Zr$_{3}$O$_{4}$F$_{4}$ [P$\bar{4}$3m] | r2SCAN | hydrostatic piezoelectric coefficient d$_{h}$ 0.0 pC/N | highest piezoelectric charge constant in shear 1.5 pC/N | k²_max (thickness-shear mode) 0.1 %
RhRu$_{3}$B$_{6}$ [P3m1] | r2SCAN | mass density 8.29 g/cm³ | energy above the convex hull of competing phases 51 meV per atom | E$_{coh}$ per atom 6.46 eV per atom | total DOS at the Fermi energy 0.23 per eV per atom
AuPdCs$_{2}$Cl$_{5}$ [P4/mmm] | HSE06 | computed minimum direct energy gap 2.05 eV | mass density 4.35 g/cm³ | energy above the convex hull of competing phases 56 meV per atom
CrCs$_{2}$F$_{6}$ [I4/mmm] | LDA | TD-DFT optical penetration depth δ$_{p}$ at λ = 30.4 nm 31.7 nm | TD-DFT optical penetration depth δ$_{p}$ at λ = 58.4 nm 11.4 nm | TDDFT reflectance at 30.4 nm 0.39 % | TDDFT reflectance at 58.4 nm 4.6 % | ratio of the absorption depth at 30.4 nm to that at 58.4 nm 2.8
PbNaCsF$_{6}$ [F$\bar{4}$3m] | HSE06 | computed minimum direct energy gap 5.73 eV
RbPSe2F2 [C2/c] | HSE06 | computed VBM–CBM gap 3.71 eV
tetragonal AuCsI$_{3}$ perovskite [I4/mmm] | r2SCAN+rVV10 | mass density 5.83 g/cm³ | energy above the convex hull of competing phases -48 meV per atom | E$_{coh}$ per atom 2.61 eV per atom
Ag$_{2}$NaSb [Cmcm] | r2SCAN | lowest Drude plasma frequency in any crystal direction 1.40 eV | maximum plasma frequency over all directions 4.77 eV | rms Fermi velocity 6.24 10⁵ m/s | resistivity–MFP product 23.2 10⁻¹⁶ Ω m² | ρ$_{0λ}$ along the optimal transport axis 14.2 10⁻¹⁶ Ω m² | resistivity × electron MFP, worst axis 118.7 10⁻¹⁶ Ω m²